Computed values

Task: estimate the DFT (r2SCAN) result for an O vacancy with added 2 H near the interface of monoclinic HfO2(001) on amorphous SiO2 (0.2 Å into the monoclinic HfO2 from interface 1) (remark: one site in one model; a metastable level in HSE06; the same calculation in HSE06 missed its lab check).
Answer: transition level above valence band of monoclinic HfO2 (0/-1) 4.45 eV and transition level above valence band of monoclinic HfO2 (-1/-2) 4.12 eV